hybrid DFT (HSE06) gives interstitial Mn in α-dibismuth tritelluride (remark: this charge state isn't settled) a distance between Mn and its nearest neighbor Te in the +2 charge state of 2.91 Å.
hybrid DFT (HSE06) predicts that a Mn-for-Sb substitution in BiSbTe₃ (P2/m) (alloy with ordered site occupancies) (remark: this charge state isn't settled) has a distance between Mn and its nearest neighbor Te in the -1 charge state of 2.92 Å and a Mn displacement from the ideal lattice site, charge state -1 of 0.09 Å.